Calculated properties

We ran PBEsol on Al2B2Sb3P (Fmm2) and found that its AlBSb2–AlBP2 mixing energy (P-4m2 endmembers as reference) is 26.41 meV atom⁻¹.